Simulation summary

| compound | space group | theory | remark | result |
|---|---|---|---|---|
| CoMn3ScZr | P63mc | DFT (r2SCAN) | the magnetic order is undecided | largest atomic moment 3.20 μB; magnetisation 0.34 T; size of the spin polarisation at Fermi level 39 %; lead of parallel spins over the best other order -37 meV per magnetic atom |
| GdO6Sc3 | P21/c | DFT (r2SCAN) | the magnetic order is undecided | largest atomic moment 6.86 μB |
| InO5RuSr | C2/c | DFT (r2SCAN) | - | largest atomic moment 1.56 μB; magnetisation 0.00 T; lead of parallel spins over the best other order -151 meV per magnetic atom |
| AlMnTh | Imma | DFT (r2SCAN) | - | largest atomic moment 3.77 μB; magnetisation 0.00 T; size of the spin polarisation at Fermi level 0.00 %; lead of parallel spins over the best other order -73 meV per magnetic atom |
| MgNpRuO6 | P-31c | DFT (r2SCAN) | - | largest atomic moment 1.97 μB; magnetisation 0.55 T |
| IrO7Ru2 | Cc | r2SCAN+rVV10 | - | largest atomic moment 0.77 μB; magnetisation 0.00 T; size of the spin polarisation at Fermi level 0.00 %; lead of parallel spins over the best other order -36 meV per magnetic atom |
| FeO5SiYb | P-1 | DFT (r2SCAN) | the magnetic order is undecided | largest atomic moment 3.67 μB; magnetisation 0.08 T; size of the spin polarisation at Fermi level 75 %; lead of parallel spins over the best other order -69.7 meV per magnetic atom |
| NiO6SiY2 | C2/c | r2SCAN+U | the magnetic order is undecided | largest atomic moment 1.70 μB; magnetisation 0.18 T; lead of parallel spins over the best other order 0.0 meV per magnetic atom |